{"formula": "intermetallic Ti₅Mn₄Ru", "sg": "P4/mmm, No. 123", "xc": "r2SCAN with spin–orbit coupling", "orbital moment per Ru atom (M ∥ c) [μ_B]": 0.011, "m_L(Ru) with spins along the a direction [μ_B]": 0.010}